Relaxed structures from a DFT study of the reaction Sn(NMe2)4 → Sn(NMe2)3* + NMe2* (dissociative adsorption) on bare Si(100), with buckled dimers (p(2×2))

They can include metastable forms, forms that only their symmetry keeps from distorting, and reference structures, such as a clean host or a free molecule. Many lattices were held, and may come from another functional. Learned potentials proposed many of the starting structures, and made any amorphous part.

A slab (8 C, 40 H, 4 N, 56 Si and 1 Sn atoms), relaxed in r2SCAN+rVV10 with the first 32 atoms held:
109
Lattice="10.8715 0 0 0 10.8715 0 0 0 30" pbc="T T F"
H 0.814 0.797 6.007
H 6.227 0.815 6
H 1.92 1.904 6.007
H 7.338 1.927 6
H 3.515 3.532 6.007
H 8.969 3.509 6
H 4.622 4.638 6.007
H 10.08 4.62 6
H 6.25 6.233 6.007
H 0.791 6.251 6
H 7.356 7.339 6.007
H 1.903 7.362 6
H 3.533 8.945 6
H 8.951 8.968 6.007
H 4.644 10.056 6
H 10.057 10.074 6.007
Si 0 0 6.928
Si 5.436 0 6.928
Si 2.718 2.718 6.928
Si 8.154 2.718 6.928
Si 0 5.436 6.928
Si 5.436 5.436 6.928
Si 2.718 8.154 6.928
Si 8.154 8.154 6.928
Si 4.077 1.359 8.287
Si 9.513 1.359 8.287
Si 1.359 4.077 8.287
Si 6.795 4.077 8.287
Si 4.077 6.795 8.287
Si 9.513 6.795 8.287
Si 1.359 9.513 8.287
Si 6.795 9.513 8.287
Si 8.148 0.009 9.642
Si 10.823 2.756 9.642
Si 8.168 5.407 9.64
Si 2.71 5.453 9.641
Si 0.052 8.11 9.638
Si 5.394 8.192 9.639
Si 2.718 10.865 9.646
Si 5.473 2.696 9.652
Si 1.319 1.371 10.914
Si 4.102 4.099 10.929
Si 6.787 6.807 10.885
Si 9.553 9.498 10.895
Si 6.819 1.351 11.082
Si 9.485 4.074 11.105
Si 1.382 6.768 11.095
Si 4.048 9.525 11.085
Si 2.704 2.737 12.204
Si 8.212 8.102 12.167
Si 10.855 0.004 12.264
Si 5.467 5.465 12.266
Si 5.43 0.005 12.456
Si 8.151 2.686 12.532
Si 10.862 5.434 12.486
Si 2.694 8.178 12.511
Si 6.933 9.425 13.59
Si 4.029 1.486 13.698
Si 1.324 3.917 13.738
Si 9.498 6.917 13.729
Si 9.618 1.276 13.804
Si 6.674 4.105 13.753
Si 4.166 6.805 13.795
Si 1.153 9.465 13.794
Si 1.977 0.653 14.442
Si 3.369 4.728 14.48
Si 7.749 5.87 14.902
Si 6.127 7.621 14.863
Si 8.736 10.211 14.88
Si 4.933 3.176 15.096
Si 0.451 2.238 15.173
Si 10.414 8.506 15.257
H 6.391 0.787 15.532
H 4.547 10.59 16.011
H 7.66 1.808 16.225
H 10.209 5.336 16.241
C 7.054 0.908 16.392
H 3.307 9.426 16.514
N 7.927 10.594 16.521
N 8.144 5.57 16.581
H 9.377 3.829 16.684
C 9.413 4.916 16.863
C 3.994 10.213 16.876
H 3.372 0.173 17.245
H 6.132 5.547 17.215
Sn 6.569 8.784 17.195
H 9.545 0.843 17.306
H 6.444 1.043 17.292
H 6.964 4.005 17.421
C 7.096 5.097 17.474
C 8.921 10.857 17.59
H 9.562 9.986 17.726
H 9.692 5.067 17.914
N 4.896 9.741 17.916
H 8.955 7.124 18.111
H 8.405 0.217 18.525
H 7.336 5.363 18.511
H 3.438 8.308 18.533
N 7.505 8.387 18.945
C 8.743 7.645 19.045
C 4.14 9.048 18.953
H 9.596 8.308 19.266
H 3.545 9.769 19.531
H 4.801 8.525 19.647
H 8.692 6.907 19.861
H 6.461 9.932 19.938
C 7.271 9.219 20.11
H 8.174 9.791 20.377
H 7.008 8.604 20.985

A slab (8 C, 40 H, 4 N, 56 Si and 1 Sn atoms), relaxed in r2SCAN+rVV10 with the first 32 atoms held:
109
Lattice="10.8715 0 0 0 10.8715 0 0 0 30" pbc="T T F"
H 0.814 0.797 6.007
H 6.227 0.815 6
H 1.92 1.904 6.007
H 7.338 1.927 6
H 3.515 3.532 6.007
H 8.969 3.509 6
H 4.622 4.638 6.007
H 10.08 4.62 6
H 6.25 6.233 6.007
H 0.791 6.251 6
H 7.356 7.339 6.007
H 1.903 7.362 6
H 3.533 8.945 6
H 8.951 8.968 6.007
H 4.644 10.056 6
H 10.057 10.074 6.007
Si 0 0 6.928
Si 5.436 0 6.928
Si 2.718 2.718 6.928
Si 8.154 2.718 6.928
Si 0 5.436 6.928
Si 5.436 5.436 6.928
Si 2.718 8.154 6.928
Si 8.154 8.154 6.928
Si 4.077 1.359 8.287
Si 9.513 1.359 8.287
Si 1.359 4.077 8.287
Si 6.795 4.077 8.287
Si 4.077 6.795 8.287
Si 9.513 6.795 8.287
Si 1.359 9.513 8.287
Si 6.795 9.513 8.287
Si 8.139 0.016 9.629
Si 5.471 2.683 9.63
Si 10.839 2.752 9.645
Si 8.168 5.437 9.648
Si 0.053 8.102 9.638
Si 5.398 8.189 9.642
Si 2.712 5.441 9.653
Si 2.713 10.86 9.651
Si 1.347 1.388 10.942
Si 4.103 4.05 10.918
Si 6.764 6.806 10.929
Si 9.538 9.499 10.869
Si 6.806 1.35 11.063
Si 9.531 4.124 11.077
Si 1.382 6.773 11.11
Si 4.026 9.495 11.078
Si 8.183 8.173 12.208
Si 10.858 10.84 12.236
Si 2.709 2.742 12.27
Si 5.413 5.448 12.264
Si 5.383 0.007 12.416
Si 8.152 2.768 12.421
Si 0.056 5.411 12.541
Si 2.738 8.1 12.545
Si 6.729 9.4 13.646
Si 9.632 1.441 13.676
Si 4.1 1.485 13.738
Si 6.658 4.04 13.733
Si 9.48 6.877 13.731
Si 1.485 3.988 13.842
Si 4.176 6.681 13.834
Si 1.269 9.522 13.767
Si 7.399 6.11 14.442
Si 8.635 10.398 14.419
Si 2.039 0.733 14.476
Si 10.251 8.744 14.938
Si 0.433 2.279 15.12
Si 3.397 4.775 15.051
Si 5.887 7.739 15.104
Si 5.104 3.044 15.179
H 9.646 5.315 16.342
N 10.27 8.709 16.707
N 3.111 5.057 16.819
Sn 1.291 6.809 16.775
H 8.601 7.424 16.855
H 3.693 8.524 16.895
H 4.72 6.421 17.041
H 0.956 10.106 16.991
H 10.199 10.82 17.075
H 1.59 3.618 17.154
H 3.252 2.991 17.345
C 9.011 8.311 17.34
H 8.251 9.108 17.289
C 10.801 9.929 17.321
H 9.941 3.908 17.368
C 9.783 5.004 17.386
C 2.596 3.863 17.506
C 4.304 5.538 17.533
H 5.083 4.761 17.571
H 8.828 5.179 17.915
C 3.357 8.724 17.919
N 0.005 5.713 17.997
H 3.107 9.803 17.976
N 2.244 7.884 18.277
H 9.198 8.064 18.39
H 10.808 9.811 18.407
H 2.549 4.061 18.579
H 4.02 5.821 18.551
H 4.231 8.571 18.577
C 0.263 5.234 19.333
H 0.329 4.131 19.368
C 1.711 8.214 19.575
H 1.199 5.636 19.725
H 0.717 7.783 19.719
H 1.624 9.307 19.712
H 10.328 5.521 20.031
H 2.354 7.851 20.397

A slab (8 C, 40 H, 4 N, 56 Si and 1 Sn atoms), relaxed in r2SCAN+rVV10 with the first 32 atoms held:
109
Lattice="10.8715 0 0 0 10.8715 0 0 0 30" pbc="T T F"
H 0.814 0.797 6.007
H 6.227 0.815 6
H 1.92 1.904 6.007
H 7.338 1.927 6
H 3.515 3.532 6.007
H 8.969 3.509 6
H 4.622 4.638 6.007
H 10.08 4.62 6
H 6.25 6.233 6.007
H 0.791 6.251 6
H 7.356 7.339 6.007
H 1.903 7.362 6
H 3.533 8.945 6
H 8.951 8.968 6.007
H 4.644 10.056 6
H 10.057 10.074 6.007
Si 0 0 6.928
Si 5.436 0 6.928
Si 2.718 2.718 6.928
Si 8.154 2.718 6.928
Si 0 5.436 6.928
Si 5.436 5.436 6.928
Si 2.718 8.154 6.928
Si 8.154 8.154 6.928
Si 4.077 1.359 8.287
Si 9.513 1.359 8.287
Si 1.359 4.077 8.287
Si 6.795 4.077 8.287
Si 4.077 6.795 8.287
Si 9.513 6.795 8.287
Si 1.359 9.513 8.287
Si 6.795 9.513 8.287
Si 5.471 2.689 9.633
Si 8.172 5.419 9.643
Si 2.68 5.457 9.637
Si 0.036 8.111 9.643
Si 5.398 8.202 9.637
Si 2.728 10.861 9.649
Si 8.148 10.864 9.647
Si 10.854 2.752 9.65
Si 1.364 1.375 10.943
Si 4.071 4.071 10.878
Si 6.784 6.824 10.89
Si 9.523 9.464 10.931
Si 6.811 1.344 11.061
Si 9.529 4.102 11.087
Si 1.348 6.776 11.109
Si 4.051 9.521 11.094
Si 5.377 5.493 12.154
Si 10.866 10.861 12.242
Si 2.75 2.736 12.259
Si 8.192 8.074 12.268
Si 8.169 2.713 12.436
Si 2.691 8.159 12.502
Si 5.45 10.869 12.467
Si 0 5.429 12.557
Si 6.69 4.184 13.527
Si 9.637 1.362 13.742
Si 4.123 6.725 13.737
Si 6.856 9.403 13.685
Si 4.083 1.439 13.777
Si 1.454 3.974 13.765
Si 1.178 9.487 13.778
Si 9.47 6.877 13.869
Si 1.998 0.671 14.494
Si 8.858 10.199 14.555
Si 5.029 3.29 14.921
Si 7.581 5.831 14.949
Si 5.951 7.595 14.932
Si 3.264 4.914 14.982
Si 0.467 2.276 15.097
Si 10.416 8.582 15.259
H 3.741 9.003 15.98
H 2.385 7.26 16.286
H 4.982 10.212 16.361
H 8.416 0.637 16.52
N 5.595 8.175 16.545
H 6.701 1.098 16.583
C 4.585 9.218 16.642
N 2.98 5.278 16.659
Sn 6.699 4.122 16.863
H 1.125 6.263 17.026
C 2.21 6.458 17.008
H 7.306 9.361 17.017
C 7.652 1.214 17.115
N 8.007 2.584 17.259
H 3.345 3.313 17.327
H 7.442 7.634 17.405
C 6.748 8.479 17.38
H 10.065 2.35 17.635
H 1.679 3.865 17.585
C 2.733 4.183 17.586
H 4.207 9.286 17.67
H 2.505 6.824 18.001
H 7.58 0.682 18.081
C 9.171 2.81 18.086
H 9.37 3.881 18.187
H 5.297 6.479 18.204
H 6.421 8.686 18.405
H 2.996 4.491 18.605
N 6.279 4.708 18.776
H 9.053 2.39 19.1
C 5.501 5.883 19.097
H 4.531 5.615 19.548
H 6.864 2.851 19.559
H 6.027 6.517 19.829
C 6.353 3.765 19.868
H 5.352 3.489 20.241
H 6.911 4.19 20.718

A slab (8 C, 40 H, 4 N, 56 Si and 1 Sn atoms), relaxed in r2SCAN+rVV10 with the first 32 atoms held:
109
Lattice="10.8715 0 0 0 10.8715 0 0 0 30" pbc="T T F"
H 0.814 0.798 6.007
H 6.227 0.815 6
H 1.92 1.904 6.007
H 7.338 1.927 6
H 3.515 3.532 6.007
H 8.969 3.509 6
H 4.622 4.638 6.007
H 10.08 4.62 6
H 6.25 6.233 6.007
H 0.791 6.251 6
H 7.356 7.339 6.007
H 1.903 7.362 6
H 3.533 8.945 6
H 8.951 8.968 6.007
H 4.644 10.056 6
H 10.057 10.074 6.007
Si 0 0 6.928
Si 5.436 0 6.928
Si 2.718 2.718 6.928
Si 8.154 2.718 6.928
Si 0 5.436 6.928
Si 5.436 5.436 6.928
Si 2.718 8.154 6.928
Si 8.154 8.154 6.928
Si 4.077 1.359 8.287
Si 9.513 1.359 8.287
Si 1.359 4.077 8.287
Si 6.795 4.077 8.287
Si 4.077 6.795 8.287
Si 9.513 6.795 8.287
Si 1.359 9.513 8.287
Si 6.795 9.513 8.287
Si 8.14 0.012 9.631
Si 5.473 2.681 9.642
Si 10.835 2.764 9.634
Si 0.054 8.099 9.642
Si 5.391 8.195 9.635
Si 2.713 5.44 9.65
Si 8.162 5.428 9.651
Si 2.729 10.86 9.651
Si 1.353 1.403 10.904
Si 4.095 4.05 10.926
Si 6.745 6.801 10.908
Si 9.527 9.486 10.874
Si 6.813 1.342 11.078
Si 9.52 4.106 11.09
Si 1.392 6.767 11.111
Si 4.053 9.51 11.096
Si 10.864 0.002 12.176
Si 8.144 8.153 12.193
Si 2.701 2.739 12.269
Si 5.403 5.448 12.264
Si 8.164 2.73 12.458
Si 0.035 5.419 12.533
Si 2.744 8.118 12.536
Si 5.429 10.867 12.471
Si 9.653 1.364 13.693
Si 4.11 1.501 13.746
Si 6.686 4.083 13.721
Si 9.514 6.944 13.709
Si 6.776 9.361 13.713
Si 1.231 9.545 13.684
Si 1.422 3.951 13.84
Si 4.199 6.716 13.854
Si 2.045 0.721 14.446
Si 8.811 10.206 14.42
Si 7.47 6.135 14.465
Si 3.328 4.796 15.002
Si 10.396 8.669 15.065
Si 0.421 2.233 15.153
Si 5.096 3.109 15.154
Si 5.916 7.723 15.185
H 3.07 8.035 16.219
H 2.326 9.6 16.542
N 3.035 4.983 16.935
H 8.614 5.518 16.901
H 9.628 6.965 17.041
C 2.639 8.655 17.011
H 1.905 3.175 17.069
H 3.669 2.972 17.248
H 5.133 4.886 17.243
H 4.478 6.538 17.229
C 2.812 3.61 17.499
C 9.373 6.017 17.527
N 10.534 5.149 17.637
C 4.29 5.513 17.554
N 1.485 8.017 17.606
H 9.419 3.389 17.715
H 3.438 8.895 17.733
H 0.372 9.752 17.947
Sn 1.426 6.055 18.011
C 10.183 3.907 18.309
H 0.164 3.229 18.379
H 8.899 6.23 18.5
C 0.754 8.888 18.51
H 2.733 3.668 18.591
H 4.205 5.471 18.645
H 10.763 8.373 18.943
H 9.772 4.075 19.319
H 1.377 9.266 19.338
H 3.052 7.691 19.83
N 1.945 5.909 19.976
H 1.045 4.056 20.408
C 2.909 6.849 20.512
H 3.896 6.39 20.691
C 1.796 4.737 20.811
H 2.74 4.176 20.929
H 2.56 7.252 21.475
H 1.47 5.028 21.821

A slab (8 C, 40 H, 4 N, 56 Si and 1 Sn atoms), relaxed in r2SCAN+rVV10 with the first 32 atoms held:
109
Lattice="10.8715 0 0 0 10.8715 0 0 0 30" pbc="T T F"
H 0.814 0.797 6.007
H 6.227 0.815 6
H 1.92 1.904 6.007
H 7.338 1.927 6
H 3.515 3.532 6.007
H 8.969 3.509 6
H 4.622 4.638 6.007
H 10.08 4.62 6
H 6.25 6.233 6.007
H 0.791 6.251 6
H 7.356 7.339 6.007
H 1.903 7.362 6
H 3.533 8.945 6
H 8.951 8.968 6.007
H 4.644 10.056 6
H 10.057 10.074 6.007
Si 0 0 6.928
Si 5.436 0 6.928
Si 2.718 2.718 6.928
Si 8.154 2.718 6.928
Si 0 5.436 6.928
Si 5.436 5.436 6.928
Si 2.718 8.154 6.928
Si 8.154 8.154 6.928
Si 4.077 1.359 8.287
Si 9.513 1.359 8.287
Si 1.359 4.077 8.287
Si 6.795 4.077 8.287
Si 4.077 6.795 8.287
Si 9.513 6.795 8.287
Si 1.359 9.513 8.287
Si 6.795 9.513 8.287
Si 8.145 0.012 9.642
Si 10.825 2.756 9.644
Si 2.711 5.45 9.644
Si 8.17 5.405 9.639
Si 0.051 8.109 9.636
Si 5.395 8.192 9.638
Si 2.717 10.867 9.646
Si 5.473 2.695 9.651
Si 1.321 1.374 10.919
Si 4.102 4.091 10.933
Si 6.788 6.805 10.882
Si 9.552 9.5 10.89
Si 6.82 1.357 11.085
Si 9.486 4.072 11.108
Si 1.375 6.764 11.093
Si 4.049 9.527 11.082
Si 2.707 2.732 12.219
Si 8.213 8.103 12.161
Si 10.851 0.005 12.26
Si 5.474 5.457 12.261
Si 5.43 0.009 12.455
Si 8.154 2.69 12.541
Si 10.86 5.43 12.493
Si 2.686 8.18 12.497
Si 6.93 9.426 13.578
Si 4.04 1.484 13.715
Si 9.497 6.925 13.729
Si 9.618 1.27 13.809
Si 1.316 3.908 13.753
Si 6.687 4.122 13.77
Si 4.147 6.791 13.762
Si 1.158 9.478 13.781
Si 1.995 0.652 14.476
Si 3.363 4.718 14.483
Si 6.08 7.632 14.832
Si 7.743 5.907 14.924
Si 8.732 10.2 14.879
Si 4.944 3.182 15.105
Si 0.442 2.234 15.198
Si 10.423 8.513 15.244
H 6.231 0.644 15.667
H 7.588 1.731 16.033
H 3.601 9.106 16.203
H 10.218 5.526 16.301
C 7.022 0.86 16.389
N 7.924 10.565 16.53
N 8.139 5.663 16.61
H 3.385 10.835 16.564
H 9.465 4 16.814
C 9.44 5.096 16.937
C 3.572 9.837 17.018
Sn 6.439 8.832 17.129
H 6.127 5.587 17.237
H 6.559 1.111 17.347
H 9.399 0.963 17.363
H 6.993 4.061 17.431
C 7.101 5.156 17.493
C 8.916 0.004 17.588
H 2.696 9.605 17.643
H 9.684 10.102 17.618
N 4.791 9.817 17.785
H 9.697 5.32 17.98
H 9.209 8.025 18.096
H 4.597 0.916 18.534
H 7.331 5.415 18.535
H 8.418 0.059 18.561
N 7.314 8.47 18.926
C 4.787 10.759 18.883
C 8.665 7.958 19.042
H 8.674 6.901 19.346
H 5.746 10.746 19.409
H 3.999 10.514 19.612
H 9.227 8.521 19.804
H 5.445 8.384 19.893
C 6.483 8.084 20.05
H 6.501 6.996 20.227
H 6.84 8.57 20.971

A slab (8 C, 40 H, 4 N, 56 Si and 1 Sn atoms), relaxed in r2SCAN+rVV10 with the first 32 atoms held:
109
Lattice="10.8715 0 0 0 10.8715 0 0 0 30" pbc="T T F"
H 0.814 0.797 6.007
H 6.227 0.815 6
H 1.92 1.904 6.007
H 7.338 1.927 6
H 3.515 3.532 6.007
H 8.969 3.509 6
H 4.622 4.638 6.007
H 10.08 4.62 6
H 6.25 6.233 6.007
H 0.791 6.251 6
H 7.356 7.339 6.007
H 1.903 7.362 6
H 3.533 8.945 6
H 8.951 8.968 6.007
H 4.644 10.056 6
H 10.057 10.074 6.007
Si 0 0 6.928
Si 5.436 0 6.928
Si 2.718 2.718 6.928
Si 8.154 2.718 6.928
Si 0 5.436 6.928
Si 5.436 5.436 6.928
Si 2.718 8.154 6.928
Si 8.154 8.154 6.928
Si 4.077 1.359 8.287
Si 9.513 1.359 8.287
Si 1.359 4.077 8.287
Si 6.795 4.077 8.287
Si 4.077 6.795 8.287
Si 9.513 6.795 8.287
Si 1.359 9.513 8.287
Si 6.795 9.513 8.287
Si 8.137 0.014 9.634
Si 5.471 2.699 9.645
Si 10.832 2.753 9.645
Si 2.719 5.449 9.649
Si 8.169 5.405 9.646
Si 0.051 8.107 9.627
Si 5.393 8.191 9.64
Si 2.714 10.869 9.648
Si 1.337 1.387 10.933
Si 4.109 4.081 10.945
Si 6.774 6.794 10.893
Si 9.557 9.51 10.871
Si 6.807 1.356 11.071
Si 9.493 4.07 11.106
Si 1.375 6.772 11.083
Si 4.043 9.526 11.079
Si 8.191 8.134 12.138
Si 10.839 0.016 12.25
Si 2.703 2.751 12.246
Si 5.443 5.489 12.298
Si 5.4 0.035 12.446
Si 8.159 2.673 12.519
Si 0.024 5.404 12.484
Si 2.69 8.171 12.492
Si 6.902 9.459 13.551
Si 4.043 1.51 13.747
Si 9.542 6.93 13.68
Si 1.174 9.508 13.748
Si 9.601 1.266 13.815
Si 1.397 3.95 13.776
Si 6.627 3.998 13.778
Si 4.039 6.697 13.778
Si 1.98 0.698 14.469
Si 7.588 5.971 14.455
Si 5.962 7.67 14.737
Si 8.695 10.199 14.88
Si 3.181 4.859 15.032
Si 0.419 2.27 15.159
Si 4.92 3.18 15.192
Si 10.416 8.548 15.183
H 6.236 0.608 15.744
H 7.576 1.657 16.242
H 0.659 5.405 16.278
H 3.647 9.511 16.391
C 7.005 0.759 16.506
N 7.905 10.451 16.565
N 2.72 5.255 16.658
C 1.406 5.77 16.988
H 1.368 6.872 16.975
H 3.769 0.268 17.096
Sn 6.447 8.694 17.067
H 4.701 5.232 17.346
C 3.759 10.059 17.333
H 9.459 0.706 17.466
H 6.513 0.922 17.468
H 9.26 7.574 17.546
C 3.733 5.675 17.603
H 3.849 6.775 17.634
H 9.585 9.819 17.694
C 8.891 10.659 17.655
H 8.417 6.057 17.935
H 2.857 9.863 17.934
H 1.11 5.43 17.991
N 4.948 9.634 18.041
C 8.649 7.072 18.306
H 3.473 5.345 18.619
N 7.458 7.844 18.629
H 8.371 10.742 18.614
H 5.131 0.53 19.208
H 6.376 6.098 19.247
H 9.271 6.954 19.204
C 5.13 10.303 19.311
C 6.62 7.122 19.579
H 5.681 7.652 19.756
H 6.074 10.003 19.776
H 4.315 10.048 20.005
H 7.148 7.035 20.539

A slab (8 C, 40 H, 4 N, 56 Si and 1 Sn atoms), relaxed in r2SCAN+rVV10 with the first 32 atoms held:
109
Lattice="10.8715 0 0 0 10.8715 0 0 0 30" pbc="T T F"
H 0.814 0.797 6.007
H 6.227 0.815 6
H 1.92 1.904 6.007
H 7.338 1.927 6
H 3.515 3.532 6.007
H 8.969 3.509 6
H 4.622 4.638 6.007
H 10.08 4.62 6
H 6.25 6.233 6.007
H 0.791 6.251 6
H 7.356 7.339 6.007
H 1.903 7.362 6
H 3.533 8.945 6
H 8.951 8.968 6.007
H 4.644 10.056 6
H 10.057 10.074 6.007
Si 0 0 6.928
Si 5.436 0 6.928
Si 2.718 2.718 6.928
Si 8.154 2.718 6.928
Si 0 5.436 6.928
Si 5.436 5.436 6.928
Si 2.718 8.154 6.928
Si 8.154 8.154 6.928
Si 4.077 1.359 8.287
Si 9.513 1.359 8.287
Si 1.359 4.077 8.287
Si 6.795 4.077 8.287
Si 4.077 6.795 8.287
Si 9.513 6.795 8.287
Si 1.359 9.513 8.287
Si 6.795 9.513 8.287
Si 8.138 0.014 9.634
Si 5.473 2.697 9.643
Si 10.833 2.751 9.648
Si 2.719 5.449 9.648
Si 8.174 5.402 9.646
Si 0.05 8.107 9.626
Si 5.393 8.191 9.639
Si 2.711 0.001 9.653
Si 1.336 1.39 10.946
Si 4.107 4.074 10.938
Si 6.779 6.794 10.888
Si 9.56 9.511 10.871
Si 6.809 1.357 11.071
Si 9.498 4.069 11.111
Si 1.37 6.768 11.081
Si 4.044 9.526 11.079
Si 8.194 8.135 12.135
Si 10.837 0.015 12.258
Si 2.701 2.761 12.257
Si 5.449 5.476 12.282
Si 5.402 0.038 12.443
Si 8.159 2.673 12.525
Si 0.032 5.399 12.493
Si 2.679 8.173 12.485
Si 6.91 9.465 13.544
Si 4.046 1.51 13.745
Si 4.055 6.706 13.744
Si 9.542 6.928 13.677
Si 9.599 1.266 13.825
Si 1.431 3.983 13.803
Si 6.622 3.997 13.78
Si 1.167 9.502 13.757
Si 1.985 0.692 14.468
Si 7.587 5.972 14.453
Si 5.962 7.674 14.714
Si 8.697 10.192 14.889
Si 3.256 4.909 15.048
Si 0.435 2.275 15.142
Si 4.931 3.164 15.203
Si 10.412 8.535 15.194
H 6.247 0.612 15.753
H 2.608 7.473 16.116
H 7.585 1.638 16.298
H 3.737 9.766 16.323
C 7.004 0.738 16.531
N 7.896 10.424 16.576
N 2.987 5.478 16.668
C 2.394 6.774 16.932
H 1.298 6.73 17.037
Sn 6.416 8.674 17.038
H 3.914 0.419 17.218
C 3.822 10.195 17.328
H 9.443 0.66 17.514
H 6.498 0.88 17.489
H 3.254 3.591 17.552
H 8.336 6.023 17.584
H 9.247 7.548 17.611
H 9.569 9.769 17.704
C 8.873 10.608 17.678
C 2.762 4.545 17.759
H 1.691 4.348 17.921
H 2.81 7.2 17.858
H 2.875 9.99 17.851
N 4.938 9.608 18.039
C 8.552 6.927 18.186
N 7.354 7.664 18.558
H 8.345 10.673 18.634
H 3.18 4.951 18.691
H 6.155 5.882 18.675
H 9.073 6.59 19.093
C 6.42 6.782 19.258
H 5.245 0.351 19.392
C 5.111 10.127 19.378
H 5.495 7.31 19.505
H 5.981 9.671 19.858
H 4.227 9.904 19.994
H 6.879 6.441 20.195

A slab (8 C, 40 H, 4 N, 56 Si and 1 Sn atoms), relaxed in r2SCAN+rVV10 with the first 32 atoms held:
109
Lattice="10.8715 0 0 0 10.8715 0 0 0 30" pbc="T T F"
H 0.814 0.798 6.007
H 6.227 0.815 6
H 1.92 1.904 6.007
H 7.338 1.927 6
H 3.515 3.532 6.007
H 8.969 3.509 6
H 4.622 4.638 6.007
H 10.08 4.62 6
H 6.25 6.233 6.007
H 0.791 6.251 6
H 7.356 7.339 6.007
H 1.903 7.362 6
H 3.533 8.945 6
H 8.951 8.968 6.007
H 4.644 10.056 6
H 10.057 10.074 6.007
Si 0 0 6.928
Si 5.436 0 6.928
Si 2.718 2.718 6.928
Si 8.154 2.718 6.928
Si 0 5.436 6.928
Si 5.436 5.436 6.928
Si 2.718 8.154 6.928
Si 8.154 8.154 6.928
Si 4.077 1.359 8.287
Si 9.513 1.359 8.287
Si 1.359 4.077 8.287
Si 6.795 4.077 8.287
Si 4.077 6.795 8.287
Si 9.513 6.795 8.287
Si 1.359 9.513 8.287
Si 6.795 9.513 8.287
Si 8.127 0.022 9.643
Si 5.477 2.671 9.635
Si 10.842 2.747 9.647
Si 2.705 5.445 9.638
Si 8.192 5.405 9.64
Si 0.011 8.128 9.647
Si 5.411 8.188 9.641
Si 2.736 10.866 9.647
Si 1.359 1.38 10.929
Si 4.086 4.041 10.891
Si 6.799 6.786 10.886
Si 9.484 9.503 10.927
Si 6.812 1.356 11.104
Si 9.51 4.071 11.11
Si 1.352 6.78 11.064
Si 4.089 9.547 11.086
Si 10.816 0.044 12.223
Si 5.48 5.378 12.162
Si 2.712 2.744 12.268
Si 8.091 8.163 12.256
Si 2.717 8.155 12.42
Si 5.432 0.029 12.53
Si 8.159 2.709 12.528
Si 0.033 5.421 12.502
Si 4.158 6.675 13.566
Si 6.646 4.09 13.736
Si 9.419 6.829 13.714
Si 1.31 9.594 13.692
Si 9.602 1.287 13.794
Si 4.111 1.568 13.794
Si 1.436 3.984 13.807
Si 6.903 9.513 13.806
Si 2.031 0.8 14.472
Si 10.091 8.926 14.47
Si 5.918 7.597 14.809
Si 3.361 4.896 14.878
Si 7.591 5.895 14.907
Si 0.414 2.295 15.149
Si 8.568 10.506 15.186
Si 5.042 3.196 15.253
H 2.037 7.417 15.611
H 0.944 6.071 15.999
H 4.474 10.039 16.236
H 8.119 3.473 16.327
C 1.816 6.64 16.348
N 2.977 5.734 16.511
N 7.943 5.557 16.585
H 9.664 4.291 16.651
H 2.776 10.335 16.67
C 8.587 4.287 16.889
Sn 4.746 7.193 17.11
C 3.774 10.074 17.078
H 9.552 6.821 17.189
H 7.955 7.581 17.178
H 1.703 4.262 17.349
H 1.569 7.119 17.3
C 8.48 6.641 17.386
H 3.434 3.997 17.636
C 2.655 4.757 17.581
H 4.08 0.036 17.728
N 3.751 8.822 17.791
H 8.484 4.059 17.957
H 5.536 4.392 18.041
H 2.581 5.269 18.545
H 8.372 6.411 18.454
H 1.809 9.048 18.602
N 5.133 6.289 18.892
C 2.842 8.818 18.913
C 5.68 4.949 18.971
H 6.761 4.958 19.178
H 2.842 7.843 19.41
H 3.127 9.575 19.661
H 5.196 4.389 19.787
H 5.235 8.147 19.882
C 5.566 7.114 20.005
H 6.662 7.119 20.122
H 5.14 6.732 20.945
